Calculated properties

| Compound | Functional | Remark | Result |
|---|---|---|---|
| TiO2(101) [P42/mnm]/SrSb2O6(11-20) heterointerface | r2SCAN+rVV10 with HSE06 band edges | - | valence band offset E_v(TiO2) − E_v(SrSb2O6) 2.03 eV; conduction band offset E_c(TiO2) − E_c(SrSb2O6) 0.554 eV |
| TiO2(110) [P42/mnm]/tetragonal GeO2(100) heterointerface, lattice match 3 | r2SCAN+rVV10 with HSE06 band edges | - | valence band offset E_v(TiO2) − E_v(GeO2) 0.654 eV; conduction band offset E_c(TiO2) − E_c(GeO2) 0.279 eV |
| BeO(11-20)/BiOI(001) heterointerface | r2SCAN+rVV10 with HSE06 band edges | - | valence band offset E_v(BeO) − E_v(BiOI) -1.55 eV; conduction band offset E_c(BeO) − E_c(BiOI) 6.03 eV |
| Si(110)/GdTaO4(010) heterointerface, lattice match 2 | r2SCAN+rVV10 with HSE06 band edges | 4f levels left out | valence band offset E_v(Si) − E_v(GdTaO4) 4.29 eV; conduction band offset E_c(Si) − E_c(GdTaO4) -0.194 eV |
| hexagonal CdSe(11-20)/CaWO4(001) heterointerface | r2SCAN+rVV10 with HSE06 band edges | - | valence band offset E_v(CdSe) − E_v(CaWO4) 2.84 eV; conduction band offset E_c(CdSe) − E_c(CaWO4) -1.28 eV |
| Fdd2 Ag2O3(010) on I-42m Cu2ZnGeSe4(103) | r2SCAN+rVV10 with HSE06 band edges | - | valence band offset E_v(Ag2O3) − E_v(Cu2ZnGeSe4) -0.858 eV; conduction band offset E_c(Ag2O3) − E_c(Cu2ZnGeSe4) 0.0470 eV |
| TaRuSb(110)/Gd2Ti2O7(110) heterointerface | r2SCAN+rVV10 with HSE06 band edges | 4f levels left out | valence band offset E_v(TaRuSb) − E_v(Gd2Ti2O7) 3.67 eV; conduction band offset E_c(TaRuSb) − E_c(Gd2Ti2O7) 0.428 eV |
| K2S3(100)/Li3NbO4(110) heterointerface | r2SCAN+rVV10 with HSE06 band edges | - | valence band offset E_v(K2S3) − E_v(Li3NbO4) 2.22 eV; conduction band offset E_c(K2S3) − E_c(Li3NbO4) -0.895 eV |
| Sr3P4(110)/orthorhombic CsPbBr3(010) heterointerface | r2SCAN+rVV10 with HSE06 band edges | - | valence band offset E_v(Sr3P4) − E_v(CsPbBr3) 0.443 eV; conduction band offset E_c(Sr3P4) − E_c(CsPbBr3) 0.276 eV |
| CaF2(110)/tetragonal PbTiO3(100) heterointerface | r2SCAN+rVV10 with HSE06 band edges | - | valence band offset E_v(CaF2) − E_v(PbTiO3) -3.62 eV; conduction band offset E_c(CaF2) − E_c(PbTiO3) 3.02 eV |
| Ba2In2O5(100)/orthorhombic perovskite BaTiO3(010) heterointerface | r2SCAN+rVV10 with HSE06 band edges | - | valence band offset E_v(Ba2In2O5) − E_v(BaTiO3) 1.68 eV; conduction band offset E_c(Ba2In2O5) − E_c(BaTiO3) 0.347 eV |
| Pca21 HfO2(100) on P42/nmc ZrO2(001) | r2SCAN+rVV10 with HSE06 band edges | - | valence band offset E_v(HfO2) − E_v(ZrO2) 0.246 eV; conduction band offset E_c(HfO2) − E_c(ZrO2) 0.594 eV |